Crystal; Space group; System; Functional; Calculated largest gap near EF [eV]; Calculated HOMO-LUMO energy gap ΔEHL [eV]; net spin magnetisation per cell [μ_B]; Maximum local spin moment [μ_B]
MgGa₂SnN₄; Pm; neutral Mg-on-Sn antisite defect, 32-atom supercell; hybrid DFT (HSE06); 1.273; 0.000; 2; 0.634